When SiI₂(ads) → SiI(ads) + I(ads) on Si-terminated NbSi₂(101̄2) is calculated with harmonic transition-state theory on RPBE//rev-vdW-DF2 (remark: the surface itself rearranges), the log10 of the rate constant of the forward reaction in s⁻¹ at 200 °C is 12.0, the log10 of the rate constant of the forward reaction in s⁻¹ at 300 °C is 12.1 and the log10 of the rate constant of the forward reaction in s⁻¹ at 400 °C is 12.1. When an O atom (bonded to 1 In and 2 Ga; to 1 In, 1 Ga and 2 Zn without the defect; 1.56 Å from the defect) at interstitial H (charge -1; as a hydroxyl; nearest metals Zn at 2.6 Å, Zn at 2.6 Å, Ga at 2.6 Å, Ga at 2.6 Å and In at 2.9 Å) in amorphous indium gallium zinc oxide with an atomic ratio of In:Ga:Zn = 1:1:2 is calculated with HSE06 on r²SCAN geometries (remark: such values missed their lab check; a learned potential made the glass; metals trap two of the electrons, and in HSE06 such forms are almost never as stable as charge +1; includes a lasting rearrangement of the glass), the oxygen-17 quadrupolar coupling C_Q is -4.05 MHz. When Feᵢ diffusion in beta-trisilicon tetranitride (path: the lowest for long-range travel along one line, charge 0) is calculated with DFT (r2SCAN) (remark: the supercell may bias an open shell's anisotropy; not checked against measurements), the dE_m/dε for in-plane biaxial strain, (001) plane (ε > 0 in tension) is -69 meV/%, the (∂E_m/∂ε)_min over orientations, uniaxial stress along [100], tension positive is -38 meV/% and the upper limit over orientations of the slope of hopping barrier versus tensile strain, uniaxial loading along [100] is -7 meV/%. When a C atom (in C11H13Hf; bonded to 3 H and Hf) of reacted HfCp2Me2 (split into C11H13Hf (on O) and CH3 (on Ru)) on Ru(0001) surface with a 1/4 ML p(2×2) oxygen adlayer in hcp hollow sites (surface concentration Γ = 0.99 nm⁻²) is calculated with PBEsol ΔSCF on r²SCAN+rVV10 geometries (remark: its lab check passed, but had no case like this; other products may be lower), the C 1s binding energy (referenced to the Fermi level, calibrated to one measured line) is 282.67 eV. When CH₄* → CH₃* + H* on Mo(110) is calculated with harmonic transition-state theory on rev-vdW-DF2 (remark: this method missed its lab check on barriers), the log10 of the rate constant of the forward reaction in s⁻¹ at 200 °C is 4.1, the log10 of the rate constant of the forward reaction in s⁻¹ at 300 °C is 5.1, the log10 of the rate constant of the forward reaction in s⁻¹ at 400 °C is 5.7, the 300 °C reverse rate constant per site at unit coverages, log10(k/s⁻¹) is 0.4 and the log10 of the probability of reaction per surface impingement from the gas at 300 °C is -6.2. When solid Ga(NMe3)H3 (molecular crystal, space group R3) is calculated with r²SCAN+rVV10//rev-vdW-DF2 (remark: the same calculation in rev-vdW-DF2 missed its lab check on differences between like compounds; melting and decomposition are ignored), the vapour pressure at -50 °C expressed as log₁₀(p/Pa) is -1.3, the vapour pressure at 0 °C expressed as log₁₀(p/Pa) is 1.4, the vapour pressure at 25 °C expressed as log₁₀(p/Pa) is 2.5, the vapour pressure at 50 °C expressed as log₁₀(p/Pa) is 3.3 and the temperature for a sublimation pressure of 1 Torr is 289 K. We ran r²SCAN+rVV10 on the reaction H* + H* → H2(g) (recombinative desorption) at the two atoms of one dimer (Si-H and Ge-H) on otherwise adsorbate-free Si(001)-(2×1) (surface cell area 2.36 nm²) (remark: this method missed its lab check on barriers; a higher saddle may lie on the way; other bonds change too; the surface rearranged as it relaxed) and found that its activation energy is 2.04 eV and its reverse barrier from the adsorbed products is 0.45 eV. When the silicon nitride wet-etch step in which water, aided by NH₃, cleaves the Si-N bond of the model cluster SiF₃-N(SiH₃)₂ in aqueous solution (3 additional explicit water molecules, 1 M etchant, associative mechanism) is calculated with ωB97M-V/SMD//B3LYP-D4 (remark: this method missed its lab check; no saddle was found, so a constrained structure stands in for it), the relative Gibbs energy of TS1 (Si-O formation, 25 °C, separated reactants taken as zero) is 33.0 kJ/mol. We ran B2GP-PLYP-D3(BJ)//ωB97X-D3(BJ) on the gas-phase dissociative ionization e⁻ + Cu(acac)2 → Cu(acac)⁺ + acac + 2 e⁻ (acac: acetylacetonato) (remark: not checked against measurements) and found that its thermochemical onset at 0 K is 11.03 eV. We ran HISS on O_i defect in amorphous In-Zn oxide, cation ratio In:Zn = 1:5 (at a site where it rests at charge 0 as a peroxide ion, with O bonded to Zn at 1.96 Å, Zn at 2.01 Å, Zn at 2.17 Å, and O bonded to Zn at 2.05 Å, In at 2.20 Å) (remark: a learned potential made the glass; not checked against measurements, and a related check on crystals missed; one site in one model) and found that its charge-state transition level (2-/0) under the CBM is 0.95 eV and its charge-state transition level (2-/0) referenced to the VBM is 1.90 eV. We ran r²SCAN+rVV10 on single-atom Cr on a suspended graphene monolayer with a 21.8° misorientation tilt grain boundary built from pentagons and heptagons (remark: not checked against measurements) and found that its through-plane migration barrier across the sheet from the landing site is 5.36 eV. We ran ωB97M-V//ωB97X-D3(BJ) on the gas-phase dissociative ionization e⁻ + WOF4(OMe2) → WF4(OMe2) + O⁺ + 2 e⁻ (remark: not checked against measurements) and found that its thermochemical onset at 0 K is 20.97 eV. When an O atom (bonded to 2 In, 1 Ga and 1 Zn; 3.10 Å from the defect) at interstitial H (charge -1; as a hydroxyl; nearest metals Zn at 2.5 Å, Ga at 2.5 Å, Ga at 2.6 Å, Ga at 2.8 Å and Ga at 3.2 Å) in amorphous indium gallium zinc oxide with an atomic ratio of In:Ga:Zn = 2:3:1 is calculated with DFT (r2SCAN) (remark: not checked against measurements; a learned potential made the glass; metals trap two of the electrons, and in HSE06 such forms are almost never as stable as charge +1; without the cell's charged background, about 0.2 eV higher per unit of positive charge; with the core hole its sign may differ), the ΔE_B(O 1s, initial state) with respect to the pristine-film O average is -0.38 eV and the initial-state O 1s core-level binding energy shift relative to the same atom in the defect-free structure is -0.16 eV. When gaseous Ge(CH2Ph)Cl3⁻ (doublet, anion of: (benzyl)trichlorogermane) is calculated with ωB97X-D3(BJ), the largest Cl–Ge–Cl bond angle is 154 °. We ran DD-PBE0 on an O vacancy occupied by two H in amorphous In-Ga oxide with In:Ga = 1:2 (averaged over sites) (remark: a learned potential made the glass; not checked against measurements; a larger cell would probably lower r2SCAN's barrier at some sites) and found that its min. single-hop barrier (2 metal-bound H → H₂, charge 0) is 1.99 eV and its smallest single-jump barrier from two H on metal atoms to one on a metal and one in an OH group in the 0 charge state is 1.35 eV. We ran hybrid DFT (HSE06) on an O vacancy (charge +1; the missing O was bonded to 4 Zn; nearest metals Zn at 2.0 Å, Zn at 2.1 Å, Zn at 2.2 Å, Zn at 3.2 Å and Zn at 3.3 Å) in amorphous In-Ga-Zn oxide (In:Ga:Zn = 1:1:4) (remark: not checked against measurements; a learned potential made the glass) and found that its energy relative to the average of the states with one more and one fewer electron (positive means this form is never stable) is 1.11 eV. When an α-In₂Se₃-type In₂S₃ bilayer with AbBcA BaCcB stacking and the fourfold-coordinated cations of both layers away from the interface (anion positions in capital letters, lowest atomic plane first) is calculated with DFT (LDA) (remark: not checked against measurements; a layer's own planes slip at some shifts, so it may keep its form only by symmetry), the E_VBM − E_vac (top side) is -5.473 eV and the conduction band edge with respect to the vacuum level above the slab is -4.608 eV. When an isolated pair of neutral N and Cl atoms (lowest electronic state found, classical scattering by the repulsive part of the potential, by centre-of-mass energy) is calculated with scalar-relativistic ωB97M-V (remark: not checked against measurements), the diffusion cross section at 100 eV is 2.01 Å², the diffusion cross section at 300 eV is 1.14 Å², the diffusion cross section at 1000 eV is 0.464 Å² and the diffusion cross section at 3000 eV is 0.182 Å². We ran dielectric-dependent r²SCAN hybrid on r²SCAN geometries on the screw-type threading dislocation in hexagonal gallium mononitride (P6₃mc, no. 186) (Burgers vector b = [0001], ξ ∥ [0001], most stable core structure found, periodic dipole array, core–core distance 18 Å) (remark: not checked against measurements) and found that its E/L (core + elastic) is 3.770 eV/Å. We ran transition-state theory on rev-vdW-DF2//r²SCAN+rVV10 on the reaction MoO2Cl2 → MoOCl2* + O* at a full inhibitor layer of (dimethylamino)trimethylsilane (bound by SiMe3(NMe2) → SiC5H14N* + ½ H2; 2.0 per nm²), less one molecule per cell, on clean Co(0001) surface (lateral cell area 1.47 nm², under 10 Pa of gas) (remark: not checked against measurements; with estimated vibrations) and found that its log10 of the first-order rate constant for reaction of the adsorbed species, in s⁻¹, at 400 °C is 8.8. When initially unpassivated nickel (111) surface with sulfur adsorbed to an areal density of 9.6 atoms/nm² (surface unit cell of 0.62 nm²) is calculated with r²SCAN+rVV10 (remark: a rebuilt layer, which a real surface needn't reach; from a provisional projection; its electronic state is in doubt), the average S–Ni ICOHP of added S bonded to 4 Ni is -2.38 eV and the mean ICOBI per S–Ni bond, added S with 4 Ni neighbours is 0.37. We ran r²SCAN+rVV10 on a 4-atom Cu cluster on bare RuAl(110) (lowest form found, unreacted with the surface) (remark: this method missed its lab check; the program warned about an electronic state; the slab's magnetism may be an artefact) and found that its energy gain per atom on clustering of isolated adatoms (positive if clustering is favourable) is 0.32 eV, its binding energy of one atom to the rest of the adsorbed cluster, relative to an isolated adatom (positive if bound) is 0.57 eV, its E_form per atom (vs. bulk metal) is 0.34 eV, its binding energy per atom relative to free atoms (positive = bound) is 3.79 eV and its energy to split into supported clusters of 2 and 2 atoms is 0.67 eV. When a C atom (in C8H8O2Ru; bonded to 2 H and 2 C; one of 2 alike) of the adsorbed product of the step Ru(chd)(CO)3 → Ru(chd)(CO)2* + CO (chd = 1,3-cyclohexadiene) on α-cristobalite SiO2(101) with 4.9 single silanols per nm² (coverage 0.61 per nm²) is calculated with r²SCAN+rVV10 (remark: the product may have lower forms), the shortest C–H bond length is 1.09 Å, the maximum C–H bond length is 1.10 Å, the shortest C-C bond distance is 1.52 Å, the length of the longest carbon–carbon bond is 1.54 Å and the z − z(top heavy atom of the adsorbate-free surface) is 2.8 Å. When a C atom (in C4H10Ga; bonded to 3 H and C; one of 2 alike) of reacted GaEt3 (split into C4H10Ga (on O) and C2H5 (on Ga)) on bare a-InGaZnO₄ (surface concentration Γ = 0.86 nm⁻²) is calculated with PBEsol ΔSCF on r²SCAN+rVV10 geometries (remark: not checked against measurements; one small patch, and a learned potential made the glass; other products may be lower), the C 1s CLS (zero at C attached to 3 H and C in gas-phase Et3Ga) is -0.50 eV.